Computed values

Compound  Case  Theory  Remark  Result
unsupported 8-cation-layer Hf0.5Zr0.5O2 (112) slab cleaved from the tetragonal P42/nmc phase  indexing cell: 3.6 × 3.6 × 5.2 Å, cation order: alternating Hf/Zr planes, NH3 coverage: 1 per 37 Å² cell on each face  r2SCAN+rVV10  not checked against measurements; it may have no barrier to the lower form; sensitive to the arrangement of H; only metastable  interlayer relaxation between cation layers 7 and 8 relative to the bulk (numbered from the surface with the higher vacuum level) -8.3 %
freestanding ZrO2 membrane with (101) faces and 8 cation layers, derived from the polar oIII polymorph (Pca2_1)  polar axis along c, each face with 1 extra O in peroxide form per 37 Å² surface cell  r2SCAN+rVV10  not checked against measurements; it may have no barrier to the lower form; only metastable  cation interlayer relaxation Δd_7,8 vs. bulk (counted from the P+ surface) -11.5 %